Computed values

Within r2SCAN, As substituting for S (site 1 of 5) in Cd5ZnS5Se (Cm) (10% As) (remark: doubtful) is found to have a net spin moment of the cell of 0.265 μB and a largest spin moment on one atom of 0.081 μB. A neutral In vacancy (site 1 of 3) in InTe (C2/m) (36-atom cell) was studied in r²SCAN+D3(BJ) (remark: doubtful), where its net spin moment of the cell equals 0.500 μB and its largest spin moment on one atom equals 0.080 μB. Within HSE06, an In atom occupying a Si lattice site in SrCu2SiS4 (I-42m) (substituted fraction x = 1/4) (remark: doubtful) is found to have a net spin moment of the cell of 0.250 μB and a largest spin moment on one atom of 0.015 μB. A S atom occupying a Br lattice site in Ba2HgO2Br2 (C2/m) (substituted fraction x = 1/8) was studied in AM05, where its net spin moment of the cell equals 0.999 μB and its largest spin moment on one atom equals 0.417 μB. As substituting for Te (next to 4 Cd) in PbCd3Se2Te2 (Cm) (1 in 8) was studied in LDA (remark: doubtful), where its net spin moment of the cell equals 0.002 μB and its largest spin moment on one atom equals 0.000 μB. A Bi atom occupying a Te lattice site (3-fold site) in Cr4VTe8 (P-3m1) (substituted fraction x = 1/16) was studied in r2SCAN (remark: doubtful), where its net spin moment of the cell equals 27.81 μB. The neutral As vacancy (site 3 of 3) in Al6PAs5 (C222) (supercell of 48 atoms) was studied in r2SCAN, where its net spin moment of the cell equals 1 μB and its largest spin moment on one atom equals 0.068 μB. A N atom occupying an O lattice site (4-fold site) in orthorhombic GdCrO3 (substituted fraction x = 1/24) was studied in PBEsol (remark: not the ground state), where its net spin moment of the cell equals 79 μB and its largest spin moment on one atom equals 6.886 μB. Within r2SCAN, Sb substituting for Se (next to 5 Ba and 1 Ca) in Ba3CaSe4 (Cmmm) (1 in 16) is found to have a net spin moment of the cell of 1 μB. Within r2SCAN, a neutral Bi-on-Sr antisite defect in SrCaAgBi (F-43m) (supercell of 32 atoms) (remark: doubtful: the moment doesn't fit the electron count, so bands are partly filled on this k-mesh) is found to have a net spin moment of the cell of 0.630 μB and a largest spin moment on one atom of 0.159 μB. The neutral Zn vacancy in BaCaZnTe3 (Cmcm) (supercell of 36 atoms) was studied in HISS (remark: doubtful), where its net spin moment of the cell equals 2 μB. A Se atom occupying a Cl lattice site (site 2 of 3) in YBiCl6 (C2) (substituted fraction x = 1/24) was studied in vdW-DF-C09, where its net spin moment of the cell equals 1 μB and its largest spin moment on one atom equals 0.818 μB. Within r²SCAN+D3(BJ)-ATM, O substituting for N in a sheet of AlB2N3 (8.33% O) is found to have a net spin moment of the cell of 1 μB and a largest spin moment on one atom of 0.028 μB. Within mBEEF, Au substituting for Ga in chalcopyrite CuGaS2 (I-42d) (1 in 8) (remark: doubtful: the moment doesn't fit the electron count, so bands are partly filled on this k-mesh) is found to have a net spin moment of the cell of 0.593 μB and a largest spin moment on one atom of 0.051 μB. Within r2SCAN, a neutral Ir vacancy in IrCo (I41/amd) (36-atom cell) (remark: doubtful) is found to have a net spin moment of the cell of 36.54 μB. Within PBEsol+U, a Ga atom occupying a Ni lattice site (site 2 of 3) in Ba6Ni5O15 (R32) (substituted fraction x = 1/5) is found to have a net spin moment of the cell of 1 μB and a largest spin moment on one atom of 0.842 μB. Within r2SCAN, a Fe atom occupying a Co lattice site in Sr3CoPtO6 (R-3c) (substituted fraction x = 1/4) is found to have a net spin moment of the cell of 13 μB. A Ge atom occupying a B lattice site in CaB2H8 (P42/m) (substituted fraction x = 1/8) was studied in LDA, where its net spin moment of the cell equals 1 μB and its largest spin moment on one atom equals 0.119 μB. A Sc atom occupying a Ca lattice site in SrCaNI (R3m) (substituted fraction x = 1/7) was studied in SOGGA11 (remark: doubtful), where its net spin moment of the cell equals 0.461 μB and its largest spin moment on one atom equals 0.021 μB. A Zr atom occupying a Bi lattice site (site 2 of 2) in Bi4V2O11 (P-1) (substituted fraction x = 1/8) was studied in r²SCAN+rVV10, where its net spin moment of the cell equals 1 μB and its largest spin moment on one atom equals 0.622 μB. Within r²SCAN+rVV10, a neutral At vacancy in Sr2CuO2At (R-3m) (42-atom cell) is found to have a net spin moment of the cell of 1 μB and a largest spin moment on one atom of 0.013 μB. A vanadium atom occupying a Hf lattice site in HfAt4 (P-1) (substituted fraction x = 1/6) was studied in rVV10, where its net spin moment of the cell equals 1 μB and its largest spin moment on one atom equals 1.462 μB. A neutral Na-on-Cd antisite defect in Na2CdGeSe4 (I-4) (supercell of 32 atoms) was studied in r2SCAN, where its net spin moment of the cell equals 0.998 μB and its largest spin moment on one atom equals 0.064 μB. Within r²SCAN+D3(BJ)-ATM, a Te atom occupying an Ir lattice site in CoSb2-type IrN2 (substituted fraction x = 1/16) is found to have a net spin moment of the cell of 1 μB and a largest spin moment on one atom of 0.220 μB.